{"compound": "orthorhombic Mg₂Cd₂SeTe₃", "space_group": "Pmm2", "method": "DFT-PBEsol", "electron effective mass [mₑ]": 0.12}
{"compound": "monoclinic Mg₂LiNaI₆", "space_group": "Cm", "method": "PBEsol+D3", "electron effective mass [mₑ]": 0.30}
{"compound": "rhombohedral BiAlMg₂O₆", "space_group": "R3", "method": "AM05", "electron effective mass [mₑ]": 0.40}
{"compound": "MgTiRhTl", "space_group": "F-43m", "method": "DFT-r2SCAN", "electron effective mass [mₑ]": 1.25}